DFT results

monoclinic AlGa3CO4 [Cc] | r2SCAN+D4 (remark: doubtful: it includes the strain energy of another functional's geometry) | energy of mixing from Al4CO4 and Ga4CO4 in the Cmc21 structure 4.696 meV/atom
monoclinic Al7GaC2O8 [Cm] | DFT (LDA) (remark: doubtful: it includes the strain energy of another functional's geometry) | energy of mixing from Al4CO4 and Ga4CO4 in the Cmc21 structure 1.800 meV/atom
Al3Ga5C2O8 [P1] | HISS (remark: doubtful: it includes the strain energy of another functional's geometry) | energy of mixing from Al4CO4 and Ga4CO4 in the Cmc21 structure -3.603 meV/atom